r2SCAN ΔSCF on r2SCAN+rVV10 geometries predicts that a surface Al atom (bonded to 3 N; 2.1 Å below the adsorbate-free surface's top heavy atom) beside intact adsorbed GaMe3 on (0001)-oriented AlN with three-quarters of a monolayer of fluorine atoms, referenced to the topmost aluminum layer (surface coverage 1.00 nm⁻²) (remark: its lab check passed, but had no case like this; the slab has an unscreened polarization field; the slab's own field lowers the top's lines by roughly 0.55 eV against the substrate's; its calibration, in a metal, may not carry over; at best metastable, as a reacted form is lower; a bond of the surface opens) has a core-level Al 2p3/2 binding energy (from the vacuum level of the adsorbate-free surface, calibrated to one measured line) of 80.77 eV.